First-principles data

CsW2O6 (Fd-3m) was studied in PBE, where its formation enthalpy equals -2.17 eV atom⁻¹.